With LDA, we obtain for Hg2Mg2Se3Te in P-4m2 a lowest optical phonon frequency at Γ (imaginary shown as negative) of 17.96 cm-1.

With r2SCAN+rVV10, we obtain for chalcopyrite cadmium silicon diarsenide (+4.5% shear deformation between [110] and [001]) a calculated band gap of 0.99 eV. As measured, unstrained CdSiAs2 (I-42d) has a band gap of 1.52 eV.

Calculations on Li2TlGaSe4 in I-4 with r2SCAN yield a volume per atom of 25.3 Å3/atom.

With PET-MAD-S 1.6 (machine-learned potential), we obtain for ordered GeS0.6Se0.4 in R-3m (remark: without LO-TO splitting) a highest-frequency Γ mode without LO–TO splitting of 254 cm-1.

Calculations on Ga3B2As5 in I-4m2 with PBEsol (remark: without LO-TO splitting) yield a highest-frequency Γ mode without LO–TO splitting of 599 cm-1.

With PBEsol, we obtain for Tl2SBr2Cl4 in I4/mmm a bulk modulus of 20 GPa.

With MACE-MPA-0+D3(BJ) (machine-learned potential), we obtain for Mg2Zn2SnGeO8 in C2/m a bulk modulus of 147 GPa.

Calculations on Sc4GaAs5 in Imm2 with r2SCAN yield a volume per atom of 27.2 Å3/atom.

With HSE06, we obtain for NaAg2AlCl6 in R3 a calculated min. direct gap of 4.353 eV.

With PET-OMat-S (machine-learned potential), we obtain for BiInS2 in R3m a ΔH_f of -0.34 eV atom⁻¹.

Calculations on Al3As2Sb in I-4m2 with PBEsol (remark: without LO-TO splitting) yield a highest-frequency Γ mode without LO–TO splitting of 366 cm-1.

Calculations on NSe2O in P-1 with PET-OMat-S+D3(BJ) (machine-learned potential) yield a volume per atom of 18.1 Å3/atom.

With r2SCAN+rVV10, we obtain for ScNbRu4 in F-43m a ΔH_f of -0.19 eV atom⁻¹.

With PET-OMat-S (machine-learned potential), we obtain for W4CuAl5 in P4/mmm an elastic stiffness constant C44 of 60.27 GPa and a VRH Poisson's ratio of 0.374.

Calculations on ScHf4 in I4/m with PBEsol yield a bulk modulus of 96 GPa.

Calculations on YWN3 in Pm with PET-MAD-S 1.6 (machine-learned potential) yield a ΔH_f of -1.17 eV atom⁻¹.

Calculations on AuBC4N4 in P-43m with ωB97X yield a calculated band gap of 10.19 eV.

Calculations on PdAu2Zn in P4mm with PBEsol yield a ΔH_f of -0.26 eV atom⁻¹.

With SCAN, we obtain for Be2Zn in Fd-3m a N(E) within ~0.2 eV of E_F of 0.119 states/eV per atom.

With HSE06, we obtain for ordered Ti5Al0.5Ga0.5 in C2/m a calculated band gap of 0.00 eV.

Calculations on MgYIr2Ga2 in P-3m1 (+1% biaxial strain in the (0001) plane) with SCAN+rVV10 yield a N(E) within ~0.2 eV of E_F of 0.323 states/eV per atom, a strain energy per atom of 3.292 meV per atom and an average in-plane stress (σ_xx + σ_yy)/2 (tensile > 0) of 2.944 GPa.

Calculations on ZnSiN2 in I-42d (-1% biaxial strain in the (001) plane) with PBEsol yield a strain energy per atom of 2.031 meV per atom and an average in-plane stress (σ_xx + σ_yy)/2 (tensile > 0) of -2.885 GPa.

With HSE06, we obtain for AuSb in I4/mmm a calculated band gap of 0.00 eV.

With PBEsol, we obtain for NaMgSb in F-43m (remark: doubtful) a static dielectric constant κ of 14.0.

With PET-OMAD-S (machine-learned potential), we obtain for Li4CdN2 in R-3m (remark: without LO-TO splitting) a highest-frequency Γ mode without LO–TO splitting of 619 cm-1.

Calculations on In4AlP4Sb in Imm2 with PET-OMAD-S (machine-learned potential) yield a Voigt–Reuss–Hill shear modulus of 27.38 GPa, an aggregate Young's modulus Y (VRH) of 71.55 GPa, a VRH Poisson's ratio of 0.306, a Vickers hardness (empirical model) of 4.135 GPa, a polycrystalline longitudinal sound velocity of 4.572 km/s and a polycrystalline transverse sound velocity of 2.415 km/s.

Calculations on NaAgS in Cmme with TASK yield a calculated band gap of 3.61 eV.

With PBEsol, we obtain for Sc5Nb2O12 in C2/m ((100) in-plane biaxial strain of -1.5%) a N(E) within ~0.4 eV of E_F of 0.056 states/eV per atom, a strain energy per atom of 4.508 meV per atom and an average in-plane stress (σ_xx + σ_yy)/2 (tensile > 0) of -4.399 GPa.

Calculations on HgCdSn2Se4 in C2/m with r2SCAN yield an average nearest-neighbor distance at the 6-coordinate Hg site of 2.942 Å.

Calculations on Sn2ZnN in P63/mmc with r2SCAN (remark: doubtful) yield a N(E) within ~0.2 eV of E_F of 0.366 states/eV per atom.

With r2SCAN, we obtain for Sn2HfGeN4 in Cm (under uniaxial strain of +1% in the [010] direction) a static dielectric constant κ of 20.0.

With r2SCAN, we obtain for Cd2SiGePSbAs2 in P1 an average distance between Ge and its 4 nearest neighbours of 2.475 Å.